Simulation summary

Calculations on Ba₃NdRu₂O₉ (P6₃/m, #176) with DFT (r2SCAN) (remark: 4f levels left out) yield an energy above hull (E_hull) of 0.0 meV atom⁻¹, a volumetric mass density of 6.55 g/cc and a net non-4f magnetic moment of 0.00 μB per formula unit.